DFT results

Crystal  Space group  Method  VB1–VB2 splitting [eV]
Tl2PbOsO6  R-3  DFT-r2SCAN  0.49
BaLa2O4  Cmcm  DFT-r2SCAN  0.08
C13H11N  P21  r²SCAN+rVV10  0.04
SrTe2O6  P312  DFT-r2SCAN  1.82
HfAs8O18  C2/c  DFT-r2SCAN  0.00
Rb2ZnGeCl6  R-3  r²SCAN+rVV10  1.37
Ba4OCl6  P63mc  r²SCAN+rVV10  0.00
ZnKCsH4  Cmcm  DFT-r2SCAN  0.11
Mg3Cs2H8  C2/m  DFT-r2SCAN  0.36
InTl2Na3O6  C2/m  DFT-r2SCAN  0.00
Tm2O2(CN2)  P-3m1  DFT-r2SCAN  0.00
CuMgVO4  Cmcm  DFT-r2SCAN  0.00
Ba3Sb4O  P21/c  r²SCAN+rVV10  0.00
GaBe2NaF8  C2/m  DFT-r2SCAN  0.34
In2Sr3As4  C2/c  r²SCAN+rVV10  0.39
V4Bi6SrO20  P-1  DFT-r2SCAN  0.17
C10H14F3NO3S  P21  r²SCAN+rVV10  0.19
TiGeO4  I-4m2  DFT-r2SCAN  0.29
C22H24O8  P-1  r²SCAN+rVV10  0.08
HgKI  P4/nmm  r²SCAN+rVV10  1.09
BiBS3O12  C2/c  DFT-r2SCAN  0.00
NaLiThS3  P21/m  DFT-r2SCAN  0.15
ScAg2Cs3Cl8  P-3m1  r²SCAN+rVV10  0.00
Pb3CaBr8  R-3m  r²SCAN+rVV10  0.04